Computed values

Q: What does DFT-LDA give for K6IrCrF12 [R-3m] (at 2 GPa)?
A: The largest atomic spin magnetic moment is 2.685 μ_B.